First-principles data

## ZrPdPt2 (P4/mmm)
r2SCAN meta-GGA results
unscreened free-electron (Drude) plasma energy: 2.52 eV
lowest plasmon energy ħω_pl: 12.66 eV
fraction of incident sunlight absorbed by an opaque specimen: 43 %
visible light transmittance of a 10 nm film: 9 %
hyperbolic bandwidth: 0.00 eV
mean imaginary part of the interband dielectric function from 800 to 2500 nm: 11

## ZrMnGa5 (P4/mmm)
r2SCAN meta-GGA results
formation energy: -0.34 eV/atom

## BaSb2Se4 (Cmcm)
r2SCAN+rVV10 results
calculated band gap: 0.23 eV

## TiNbGeC (P-6m2)
r2SCAN meta-GGA results
density of states at the Fermi level: 0.62 per eV per atom

## AlAsSe3 (C2/m)
r2SCAN+rVV10 results
hull distance: 82 meV/atom
cohesive energy (E_coh): 3.47 eV/atom
ρ: 4.25 g/cm3

## La5Zn4 (C2/m)
r2SCAN meta-GGA results
Drude plasma frequency: 1.96 eV
root-mean-square Fermi velocity: 2.21 ×10⁵ m/s
ρ·λ: 31.1 ×10⁻¹⁶ Ω m²
ωp,min: 1.66 eV
maximum Drude plasma frequency: 2.21 eV
resistivity–mean free path product along the best axis: 25.2 ×10⁻¹⁶ Ω m²

## Ca3PtSn5 (P-62m)
r2SCAN meta-GGA results
ε2 at 0.5 eV excluding the intraband (Drude) term: 43
ε2 at 0.75 eV excluding the intraband (Drude) term: 28
ε2 at 1 eV excluding the intraband (Drude) term: 21
ε2 at 1.25 eV excluding the intraband (Drude) term: 29
ε2 at 1.5 eV excluding the intraband (Drude) term: 27
ε2 at 2 eV excluding the intraband (Drude) term: 22

## Ti7O13 (P-1)
r2SCAN+U shifted to the HSE06 gap results
calculated offset of the absorption onset above the band gap: 0.19 eV
direct absorption onset at α = 10 μm⁻¹: 1.64 eV
α_direct at λ = 589 nm: 14 per μm
ideal PCE at 0.5 μm absorber thickness (direct transitions only): 26.6 %

## Bi2O2S (C2/c)
r2SCAN meta-GGA results
electron effective mass: 0.54 m_0

## Sc2IrPtIn4 (Amm2)
r2SCAN meta-GGA results
atomic volume: 20.5 Å^3/atom

## TlMnAuS2 (Cmme)
r2SCAN meta-GGA results
density-of-states mass of conduction electrons: 0.52 m_0
electron effective density of states (Nc) at 300 K: 9.5e+18 cm⁻³
E(next same-spin CB) − E(lowest CB): 0.22 eV
effective mass of holes: 0.91 m_0
effective hole mass for density of states calculations: 2.0 m_0
effective DOS Nv (T = 300 K): 7.1e+19 cm⁻³

## Pr2Mn3Cu9As7 (P-6)
r2SCAN meta-GGA results
formation energy: -0.46 eV/atom

## Pr5Ga3 (I4/mcm)
r2SCAN meta-GGA results
mean Bader effective charge QB of Pr: 1.02 e
mean Bader effective charge QB of Ga: -1.70 e

## Rb2Ag2NpS4 (C2/m)
r2SCAN+rVV10 results
minimum Ag–S interatomic distance: 2.51 angstrom
minimum Np–S interatomic distance: 2.71 angstrom
minimum Rb–S interatomic distance: 3.34 angstrom

## SrPuIrO6 (P-31c)
r2SCAN+U results
magnitude of e²qQ/h at the O site: 4.89 MHz
O NQR frequency ν_NQR (highest line): 1.30 MHz

## CaMgCuGa (C2/m)
r2SCAN meta-GGA results
magnitude of e²qQ/h at the Mg site: 3.30 MHz
Mg NQR frequency ν_NQR (highest line): 0.971 MHz
principal component of the electric field gradient at the copper site: 5.29 ×10²¹ V/m²
asymmetry parameter η of the Cu EFG tensor: 0.08
magnitude of e²qQ/h at the Cu site: 28.1 MHz
Cu NQR frequency ν_NQR (highest line): 14.1 MHz

## LaMg7Ni5 (Imm2)
r2SCAN meta-GGA results
principal component of the electric field gradient at the lanthanum site: -1.17 ×10²¹ V/m²
asymmetry parameter η of the La EFG tensor: 0.33
magnitude of e²qQ/h at the La site: 5.82 MHz
La NQR frequency ν_NQR (highest line): 1.23 MHz

## CaIrPt (Imma)
r2SCAN meta-GGA results
average volume of calcium atoms by Bader partitioning: 12.4 Å^3
average volume of iridium atoms by Bader partitioning: 21.0 Å^3
average volume of platinum atoms by Bader partitioning: 21.1 Å^3

## Sr11LaFe6Mo6O36 (P1)
r2SCAN+U results
band-gap shift per unit pressure: -17.9 meV/GPa
calculated dE_g/d ln V: 2.97 eV
calculated volume deformation potential of the minimum direct band gap: 2.63 eV
relative change in magnetic moment per unit volumetric strain, (dM/M)/(dV/V): 0.17
bulk modulus B: 166 GPa

## YHAt2 (P63/mmc)
r2SCAN+rVV10 results
valence-band hole effective mass within the ab plane: 1.0 m_0
hole effective mass along [001]: 0.75 m_0

## Cs2PaSeI5 (I4mm)
r2SCAN+rVV10 results
ratio of bulk modulus to shear modulus: 2.05
longitudinal wave speed cL: 2.11 km s⁻¹
transverse wave speed cT: 1.15 km s⁻¹
average sound velocity: 1.28 km s⁻¹
Debye temperature θD: 108 K
minimum lattice thermal conductivity: 0.20 W/(m·K)

## K2P (R-3m)
HSE06 hybrid DFT results
calculated band gap: 0.69 eV

## CoTi6N4 (Cmcm)
r2SCAN meta-GGA results
calculated band gap: 0.00 eV

## La5V3O7Se6 (Pmmn)
HSE06 hybrid DFT results
calculated Eg (direct): 0.63 eV

## La2Co3 (Immm)
r2SCAN meta-GGA results
density of states at the Fermi level: 0.57 per eV per atom

## La8SnBi3Te4 (R-3m)
r2SCAN+rVV10 results
unscreened free-electron (Drude) plasma energy: 3.45 eV
lowest plasmon energy ħω_pl: 0.97 eV
extent of the optically clear region above the plasmon energy: 0.08 eV
fraction of incident sunlight absorbed by an opaque specimen: 64 %
visible light transmittance of a 10 nm film: 43 %
hyperbolic bandwidth: 0.00 eV

## Nd2ReC2 (Pnma)
r2SCAN meta-GGA results
total DOS at the Fermi energy calculated with SOC: 0.37 per eV per atom

## Cs2Ba3Cu2Sb2S10 (C2/m), 121Sb Mössbauer spectrum
r2SCAN+rVV10 results
Sb Mössbauer shift δ (w.r.t. InSb): -2.37 mm/s
e²qQ for Sb: 12.10 mm/s
principal component of the electric field gradient at the antimony site: -27.6 ×10²¹ V/m²
asymmetry parameter η of the Sb EFG tensor: 0.03

## La2Fe3 (P-3m1)
r2SCAN+rVV10 results
average volume of lanthanum atoms by Bader partitioning: 31.5 Å^3
average volume of iron atoms by Bader partitioning: 17.0 Å^3

## V3InSb5 (P6/mmm)
r2SCAN+rVV10 results
mean Bader effective charge QB of V: 0.69 e
mean Bader effective charge QB of In: 0.48 e
mean Bader effective charge QB of Sb: -0.51 e

## Ca2Ir2InSn3 (Cm)
r2SCAN meta-GGA results
principal component of the electric field gradient at the indium site: 11.2 ×10²¹ V/m²
asymmetry parameter η of the In EFG tensor: 0.13
magnitude of e²qQ/h at the In site: 209 MHz
In NQR frequency ν_NQR (highest line): 34.9 MHz

## Sr3Sn4Bi (I4/mcm)
r2SCAN meta-GGA results
average volume of strontium atoms by Bader partitioning: 21.1 Å^3
average volume of tin atoms by Bader partitioning: 37.3 Å^3
average volume of bismuth atoms by Bader partitioning: 48.2 Å^3